WSi₂ [C222] was studied in Boltzmann transport with scattering in proportion to the density of states (r²SCAN's bands fitted to HSE06's, with spin-orbit coupling), where its thermopower of the undoped material at 600 K with DOS-proportional scattering equals -57 μV K⁻¹, its S (n-type, 10²⁰ cm⁻³, 600 K, τ ∝ 1/DOS) equals -71 μV K⁻¹ and its thermopower at p = 10²⁰ cm⁻³ and T = 600 K with a scattering rate proportional to the density of states equals 7 μV K⁻¹.
Within Boltzmann transport with scattering in proportion to the density of states (r²SCAN's bands fitted to HSE06's, with spin-orbit coupling), Hf₄Te₃Se₅ [R3m] is found to have a thermopower of the undoped material at 300 K with DOS-proportional scattering of 32 μV K⁻¹, a S (n-type, 10²⁰ cm⁻³, 300 K, τ ∝ 1/DOS) of -22 μV K⁻¹ and a thermopower at p = 10²⁰ cm⁻³ and T = 300 K with a scattering rate proportional to the density of states of 0.0 μV K⁻¹.
HfZr₂N₄ [I4̄2d] was studied in HSE06, where its calculated min. direct gap equals 1.64 eV.
Within r2SCAN, Lu2Y [P6/mmm] is found to have a root mean square Fermi velocity of 1.98 10⁵ m/s, an ωp (E ∥ a) of 1.69 eV, a plasma frequency along the b axis of 1.69 eV and an unscreened plasma frequency along c of 2.09 eV.
La2AlI3 [P-6m2] was studied in r²SCAN, from the optical spectrum, where its Drude plasma frequency equals 1.28 eV.
CuNi₅S₄ [C2] was studied in PBEsol, where its ρ equals 6.14 g/cm^3, its energy relative to competing phases equals 21 meV/atom and its total density of states (TDOS) at EF equals 0.43 per eV per atom.
Within r²SCAN+rVV10, a (100) slab of Na₃W₂O₇ [P2₁/c] is found to have a surface energy per unit area of 0.55 J m-2.
Y₆Ga₂O [P2₁/c] was studied in r2SCAN, where its bulk modulus K equals 64 GPa.
Within r²SCAN+rVV10, Ta₃As₂Se [P6̄2m] (remark: with spin-orbit coupling) is found to have an energy relative to competing phases of 86 meV/atom.
Sc₄TiC₄ [C2/m] was studied in r2SCAN (remark: the magnetic order is undecided), where its net magnetic moment μ equals 0.04 Bohr magnetons per atom.
Within r²SCAN+U, Ni₂In₂O₇ [Fd3̄m] is found to have a bulk modulus K of 228 GPa.
Within r²SCAN+U, with HSE06's ε∞, FeAlF₅ [Immm] is found to have a total (electronic + ionic) dielectric constant of 6.2.
MgAl₂Te₄ [I4̄] was studied in HSEsol, of the electrons alone, at long wavelengths, where its linear birefringence equals 0.033 and its refractive index (RI) equals 2.524.
Within r²SCAN+rVV10, LiBe₂GaSe₄ [Pmn2₁] is found to have a calculated band-gap energy of 2.80 eV.
Re₃ON [R3̄m] was studied in Meep, on r²SCAN, where its wire-grid polarisation extinction ratio for 365 nm light equals 50.4 dB and its pass-axis transmittance of the wire grid at 365 nm equals 58 %.
Ac₂Hf₂O₅S₂ [I4/mmm] was studied in r2SCAN, where its E_f equals -3.43 eV atom⁻¹.
Within r²SCAN+rVV10, Ti₃Nb₃SbTe₁₃ [R3m] is found to have a shear modulus of elasticity of 65 GPa and a modulus of elasticity in tension of 158 GPa.
AgBS₂ [I4̄2d] (carriers: holes, per-atom: 0.1) was studied in r2SCAN, where its superconducting critical temperature Tc at a hole concentration of 0.1 per atom in r2SCAN equals 4.1 K, its anisotropic Tc at a doping of 0.1 holes per atom (r2SCAN) equals 4.8 K, its EPC constant λ at a p-type doping level of 0.1 holes/atom (r2SCAN) equals 0.66 and its logarithmic average phonon frequency ω_log at 0.1 holes per atom in r2SCAN equals 14.7 meV.
Within r2SCAN, a (100) slab of Ba₄NiP₂ [I4̄2d] (spin-unpolarized) is found to have an IP of 2.66 eV.
Within r2SCAN, Li₂Ba₃Fe₄As₆ [C2/m] is found to have a bulk modulus K of 50 GPa.
K6AlO3 [P-1] (wavelength: 633, thickness: 10) was studied in PBEsol, where its average C_abs/V of a small sphere in water (λ = 400–700 nm) equals 8.0 μm² per μm³, its average C_abs/V of a small sphere in water (λ = 700–1350 nm) equals 52.9 μm² per μm³ and its avg. imaginary dielectric constant from band-to-band transitions (800–2500 nm) equals 5.8.
Within r2SCAN, Ta5Au [P4/mmm] is found to have a ρ of 17.06 g/cm^3, a cohesion energy of 7.23 eV atom⁻¹ and a total density of states (TDOS) at EF of 0.867 per eV per atom.
Within r²SCAN+rVV10, a (331) slab of Sc₂ZnAl [Fm3̄m] is found to have a surface energy per unit area of 1.71 J m-2.
Li₃CuS₈ [P2₁/c] (wavelength: 633, thickness: 10) was studied in r²SCAN, for the best-conducting or the mean polarisation, where its energy of the first plasmon for the polarisation of highest conductivity or averaged over polarisations equals 1.84 eV.